A neutral Pt-on-Te antisite (site 1 of 2) in Pt4SSe5Te2 [P1] (24-atom cell, from the pure elements) was studied in r2SCAN+rVV10, where its defect formation energy equals 1.25 eV. Within r2SCAN, neutral B in an interstitial position in Y6C3Se2 [C2/m, monoclinic] (33-atom cell, chemical potentials of the pure elements) is found to have a defect formation energy of 1.14 eV.